## GeGa2O4 [Ama2, orthorhombic], under biaxial strain of +2% in the (010) plane, other dimensions fixed
MACE-MPA-0 (machine-learned potential) results
energy relative to the unstrained cell: 5.302 meV/atom
mean in-plane stress, positive in tension: 2.707 GPa

## In2Al2PAs3 [R3m], +1.12% shear strain between [1-100] and [11-20]
GFN1-xTB (tight binding) results
energy relative to the unstrained cell: 0.126 meV/atom
shear stress: 0.163 GPa

## SnCdPbS3 [P3m1, trigonal], (0001) biaxial strain, ε = -1.5%
MS2 results
energy relative to the unstrained cell: 3.520 meV/atom
mean in-plane stress, positive in tension: -1.521 GPa

## NiCoLaAs2 [I-4m2, tetragonal], uniaxial strain ε = -2% along [001]
MACE-MPA-0 (machine-learned potential) results
energy relative to the unstrained cell: 1.453 meV/atom
uniaxial stress, positive in tension: -1.462 GPa

## copper(I) dicyanamide [Cmcm, orthorhombic], (010) biaxial strain, ε = +1%
DFT-LDA results
remark: doubtful: it relaxed to a cell whose proportions differ from the given one's by over 8%
energy relative to the unstrained cell: 0.395 meV/atom
mean in-plane stress, positive in tension: 0.587 GPa

## ScAlN2 [R-3m], +6.75% shear strain between [1-100] and [11-20]
DFT (PBEsol) results
energy relative to the unstrained cell: 24.48 meV/atom
shear stress: 11.92 GPa

## wolframite-type scandium tantalate [P2/c, monoclinic], (010) biaxial strain, ε = +1.5%
SevenNet-0 (machine-learned potential) results
energy relative to the unstrained cell: 4.819 meV/atom
mean in-plane stress, positive in tension: 4.280 GPa

## ZnCdSn2P3As [P1], -1% biaxial strain in the (001) plane
MACE-MPA-0 (machine-learned potential) results
energy relative to the unstrained cell: 1.089 meV/atom
mean in-plane stress, positive in tension: -0.687 GPa

## scheelite-type barium molybdate [I4_1/a, tetragonal], (001) biaxial strain, ε = +0.75%
vdW-DF3-opt1 results
energy relative to the unstrained cell: 0.550 meV/atom
mean in-plane stress, positive in tension: 0.810 GPa

## Cs3RbLi2P2 [Pm], -1.5% uniaxial strain along [100]
r2SCAN meta-GGA results
energy relative to the unstrained cell: 0.178 meV/atom
uniaxial stress, positive in tension: -0.116 GPa

## aluminum sulfide [C2/m, monoclinic], (001) biaxial strain, ε = -3%
r2SCAN+D3(BJ) results
energy relative to the unstrained cell: 17.31 meV/atom
mean in-plane stress, positive in tension: -4.343 GPa

## AlB3N4 [Cm, monoclinic], uniaxial strain ε = +0.8% along [100]
rev-vdW-DF2 results
energy relative to the unstrained cell: 0.307 meV/atom
uniaxial stress, positive in tension: 1.509 GPa

## HgAg2GeTe4 [I-42m, tetragonal], (100) biaxial strain, ε = +1%
DFT (PBEsol) results
energy relative to the unstrained cell: 0.818 meV/atom
mean in-plane stress, positive in tension: 0.417 GPa

## Cd3ZnTe3S [Pmm2], +2% uniaxial strain along [001]
DFT (PBEsol) results
energy relative to the unstrained cell: 1.039 meV/atom
uniaxial stress, positive in tension: 0.574 GPa

## Ga4BAs5 [I-4m2, tetragonal], uniaxial strain ε = +2% along [100]
DFT (PBEsol) results
energy relative to the unstrained cell: 3.135 meV/atom
uniaxial stress, positive in tension: 2.400 GPa

## ruthenium monoboride [P-6m2, hexagonal], (11-20) biaxial strain, ε = +3.6%
PET-OMAD-S (machine-learned potential) results
energy relative to the unstrained cell: 47.78 meV/atom
mean in-plane stress, positive in tension: 20.83 GPa

## Ga2In2STe3 [P3m1, trigonal], (0001) biaxial strain, ε = +1.5%
DFT-LDA results
energy relative to the unstrained cell: 3.117 meV/atom
mean in-plane stress, positive in tension: 1.094 GPa

## WMo3S8 [P-6m2], +3.38% shear strain between [1-100] and [0001]
DFT-LDA results
energy relative to the unstrained cell: 1.417 meV/atom
shear stress: 0.753 GPa

## CaC2-type barium peroxide, uniaxial strain ε = +1.5% along [110]
r2SCAN meta-GGA results
energy relative to the unstrained cell: 1.306 meV/atom
uniaxial stress, positive in tension: 1.869 GPa

## theta-alumina, (001) biaxial strain, ε = +1%
r2SCAN meta-GGA results
energy relative to the unstrained cell: 2.488 meV/atom
mean in-plane stress, positive in tension: 4.257 GPa

## In4AsPBi2 [I-4], +0.75% biaxial strain in the (001) plane
HSE06 hybrid DFT results
energy relative to the unstrained cell: 0.504 meV/atom
mean in-plane stress, positive in tension: 0.351 GPa

## In3Hg3As2PSe3 [Cm, monoclinic], under biaxial strain of +4.5% in the (010) plane, other dimensions fixed
AM05 results
energy relative to the unstrained cell: 41.67 meV/atom
mean in-plane stress, positive in tension: 4.650 GPa

## Pb2Sn2HgS5 [Cm], +1.5% biaxial strain in the (010) plane, other dimensions held
DFT (PBEsol) results
energy relative to the unstrained cell: 4.133 meV/atom
mean in-plane stress, positive in tension: 1.710 GPa

## ScZrRuPt [F-43m], +2% biaxial strain in the (001) plane
r2SCAN meta-GGA results
remark: doubtful
energy relative to the unstrained cell: 0.243 meV/atom

## zinc-blende cadmium telluride [F-43m, cubic], (110) biaxial strain, ε = -2%
DFT (PBEsol) results
energy relative to the unstrained cell: 5.599 meV/atom
mean in-plane stress, positive in tension: -1.309 GPa

## InScS2 [P6_3/mmc, hexagonal], (0001) biaxial strain, ε = -4.5%
r2SCAN+rVV10 results
energy relative to the unstrained cell: 36.16 meV/atom
mean in-plane stress, positive in tension: -6.068 GPa

## chalcopyrite silver aluminum telluride, uniaxial strain ε = -0.8% along [110]
r2SCAN meta-GGA results
energy relative to the unstrained cell: 0.293 meV/atom
uniaxial stress, positive in tension: -0.384 GPa

## Sn3Si7 [I-4m2, tetragonal], uniaxial strain ε = -3% along [110]
GFN1-xTB (tight binding) results
energy relative to the unstrained cell: 4.543 meV/atom
uniaxial stress, positive in tension: -1.744 GPa

## AuLaSe2 [Pnnm, orthorhombic], (010) biaxial strain, ε = -4.5%
r2SCAN+SOC results
energy relative to the unstrained cell: 12.57 meV/atom
mean in-plane stress, positive in tension: -1.626 GPa

## L12 AgPt3 [Pm-3m, cubic], uniaxial strain ε = -0.8% along [001]
PET-OMat-S (machine-learned potential) results
energy relative to the unstrained cell: 0.289 meV/atom
uniaxial stress, positive in tension: -0.718 GPa

## MoNb2O8 [P1, triclinic], under biaxial strain of +2.4% in the (001) plane, other dimensions fixed
DFT (PBEsol) results
energy relative to the unstrained cell: 13.04 meV/atom
mean in-plane stress, positive in tension: 5.662 GPa

## Al2GaP2As [I-4m2, tetragonal], under biaxial strain of +4.5% in the (001) plane, other dimensions fixed
PET-OMAD-S (machine-learned potential) results
energy relative to the unstrained cell: 41.53 meV/atom
mean in-plane stress, positive in tension: 6.388 GPa